Computed values

LDA run on ordered In₀.₅Ga₀.₅Se, free-standing 2D crystal, +2.25% biaxial strain in its plane (remark: doubtful) finished: electron affinity = 4.9 eV
HSE06@PBE run on Ga₃TeSeS, free-standing 2D crystal finished: electron affinity = 3.5 eV
HSE06 run on Sn₃PbS₂Se₂, free-standing 2D crystal, +4.5% biaxial strain in its plane (remark: doubtful) finished: electron affinity = 3.0 eV
r2SCAN run on ordered Hf₀.₅Zr₀.₅Si₀.₅Ge₀.₅Te₄, free-standing 2D crystal, +2% uniaxial strain along a shortest lattice vector (remark: doubtful) finished: electron affinity = 4.0 eV
HSE03 run on ordered Sn₀.₅Ge₀.₅Se₀.₂₅Te₀.₇₅, free-standing 2D crystal, -0.8% biaxial strain in its plane (remark: doubtful: the step to a band edge, which was taken from another method's bands, may not hold here) finished: electron affinity = 3.5 eV
PBE run on ordered W₀.₅Mo₀.₅Te₂, free-standing 2D crystal finished: electron affinity = 3.5 eV
HSE06@PBE run on CdSeMoO₆, free-standing 2D crystal, +1% biaxial strain in its plane finished: electron affinity = 4.6 eV
PBE run on vanadium rhenium selenide VReSe₄, free-standing 2D crystal finished: electron affinity = 4.2 eV
HSE06@PBE run on molybdenum telluride MoTe₂, free-standing 2D crystal finished: electron affinity = 3.3 eV
PBE run on scandium chloride ScCl₃, free-standing 2D crystal, on the lattice of FeCl3 finished: electron affinity = 4.4 eV
LDA run on Zr2SnPtSe8, sheet, +1.6% uniaxial strain along a shortest lattice vector finished: electron affinity = 5.4 eV
HSE06 run on ordered GeS₀.₅Se₀.₅, free-standing 2D crystal (remark: doubtful: the step to a band edge, which was taken from another method's bands, may not hold here) finished: electron affinity = 3.1 eV
PBE0@PBE run on NbSeSCl₂, free-standing 2D crystal finished: electron affinity = 2.9 eV
r2SCAN run on In3GaSe3S, sheet, +1.5% biaxial strain in its plane finished: electron affinity = 4.5 eV
PW91 run on GeSnSe4, sheet finished: electron affinity = 5.5 eV
PBEsol run on manganese bromide MnBr₂, free-standing 2D crystal (remark: not the ground state) finished: electron affinity = 4.5 eV
vdW-DF-C09 run on ZrSSe, free-standing 2D crystal (remark: doubtful) finished: electron affinity = 5.1 eV
PBEsol run on ordered InTe₀.₅Se₀.₃₇₅S₀.₁₂₅, free-standing 2D crystal, +1.5% biaxial strain in its plane (remark: doubtful) finished: electron affinity = 4.4 eV
HSE06 run on HfSnS₂Se₂, free-standing 2D crystal (remark: doubtful: the step to a band edge, which was taken from another method's bands, may not hold here) finished: electron affinity = 6.0 eV
HSE06@PBE run on ordered W₀.₅Mo₀.₅Se₀.₅STe₀.₅, free-standing 2D crystal, +1.6% uniaxial strain along a shortest lattice vector, other dimensions held (remark: doubtful) finished: electron affinity = 4.1 eV
WC run on SnBiSbSe₄, free-standing 2D crystal (remark: doubtful) finished: electron affinity = 5.1 eV
PBEsol run on Sb₂Te₃, free-standing 2D crystal finished: electron affinity = 4.3 eV
revPBE run on MoS2, sheet finished: electron affinity = 4.0 eV
BLYP run on Sc₂Se₂Te, free-standing 2D crystal, +0.75% biaxial strain in its plane (remark: doubtful) finished: electron affinity = 4.6 eV
PBEsol run on ScAsSe₂Te, free-standing 2D crystal, on the lattice of ScSbSe2Te (remark: doubtful) finished: electron affinity = 5.4 eV
r2SCAN run on SnPtS₂Se₂, free-standing 2D crystal, +0.5% uniaxial strain in its plane, at right angles to a shortest lattice vector (remark: doubtful) finished: electron affinity = 4.6 eV
LAK run on BSb, free-standing 2D crystal finished: electron affinity = 4.1 eV
PBEsol run on MgY2H8, sheet finished: electron affinity = 4.0 eV
PBEsol run on ordered SnS₀.₅Se₀.₅, free-standing 2D crystal finished: electron affinity = 3.4 eV
HSE06 run on ordered AlSe₀.₅S₀.₅, free-standing 2D crystal, -1.5% biaxial strain in its plane (remark: doubtful) finished: electron affinity = 3.9 eV
r2SCAN run on WMoO6, sheet, -1% biaxial strain in its plane (remark: doubtful) finished: electron affinity = 8.7 eV
HSE06 run on ordered WS₁.₅Se₀.₅, free-standing 2D crystal (remark: doubtful) finished: electron affinity = 3.9 eV